Within ωB97M-V//r2SCAN+rVV10, EtSH adsorbed on hydroxylated β-Ga2O3(010), with 5.8 terminal OH and 5.8 bridging OH per nm² (molecular adsorption, coverage 0.73 nm⁻²) (remark: not checked against measurements) is found to have an adsorbate binding energy Eb (more negative = stronger binding) of -0.81 eV.